Calculated properties

When tetragonal NiPd2RuGe2 [P-4m2] is calculated with DFT-PBEsol, the near-Fermi-level density of states (DOS, window half-width ≈ 0.2 eV) is 0.762 states/eV per atom.